First-principles data

chalcopyrite BeSnP2 (at a temperature of 600 K) was studied in r2SCAN, where its a-axis lattice thermal conductivity of a single 100 nm grain equals 6.3 W m-1 K-1, its intragrain lattice thermal conductivity along b for a grain size of 100 nm equals 6.3 W m-1 K-1 and its grain-interior phonon thermal conductivity parallel to c at 100 nm grain size equals 5.9 W m-1 K-1.